1. Co2GaGe2 (P-3m1), neutral Ga interstitial, 30-atom cell: PBEsol+DMFT largest long-lived d-shell local moment in the paramagnetic state 0.110 μ_B, highest instantaneous on-site magnetic moment of the d electrons 1.351 μ_B
2. IrCoPbO6 (P312): PBEsol+DMFT largest long-lived d-shell local moment in the paramagnetic state 0.074 μ_B, highest instantaneous on-site magnetic moment of the d electrons 1.223 μ_B
3. Ru2Co2NiAl5 (Amm2): PBEsol+DMFT largest long-lived d-shell local moment in the paramagnetic state 0.175 μ_B, highest instantaneous on-site magnetic moment of the d electrons 1.347 μ_B, quasiparticle mass renormalization 1.318
4. CrVO4-type PVO4 (Cmcm, no. 63): PBEsol+DMFT (remark: not the ground state) largest long-lived d-shell local moment in the paramagnetic state 1.979 μ_B, highest instantaneous on-site magnetic moment of the d electrons 2.158 μ_B
5. MnCu3Al4 (P4/mmm, no. 123): PBEsol+DMFT largest long-lived d-shell local moment in the paramagnetic state 2.526 μ_B, highest instantaneous on-site magnetic moment of the d electrons 2.918 μ_B
6. Heusler MnCo2Si (Fm-3m, no. 225), Zn_Co, on 1 of 16 sublattice sites: PBEsol+DMFT largest long-lived d-shell local moment in the paramagnetic state 3.284 μ_B, highest instantaneous on-site magnetic moment of the d electrons 3.487 μ_B
7. RuO2 (P42/mnm): PBEsol+DMFT largest long-lived d-shell local moment in the paramagnetic state 0.669 μ_B, highest instantaneous on-site magnetic moment of the d electrons 1.668 μ_B
8. SrAgCrTe3 (P2_1/m, no. 11), (010) surface plane, 6.3 Å thick: PBEsol+DMFT largest long-lived d-shell local moment in the paramagnetic state 4.034 μ_B, highest instantaneous on-site magnetic moment of the d electrons 4.163 μ_B